First-principles data

DFT (r2SCAN) predicts that sulfur segregated at the Mo(110)∥N-terminated wz-AlN(000-1) coincidence interface (site of lowest segregation energy, one solute atom per 0.84 nm², near-coincidence match of 6:5 surface cells, in-plane rotation 19.5°, misfit accommodated by straining AlN 1.4% and -0.6%) (remark: an idealized interface, with no sites tried inside the AlN) has a distance from the S solute to the nearest Mo atom of 2.40 angstrom, a distance from the S solute to the nearest Al atom of 2.92 angstrom, a distance from the S solute to the nearest N atom of 2.93 angstrom, a Bader charge of the S solute of -1.04 e and a Voronoi cell volume of the S solute of 14.5 Å3.